First-principles data

Task: estimate the hybrid DFT (HSE06) result for Li$_\text{i}$ in germanium (at the measured lattice, charge +1, Td symmetry).
Answer: mean distance from Li to 4 Ge neighbours (for the defect's Li, 64-site cell, one k-point) 2.532 Å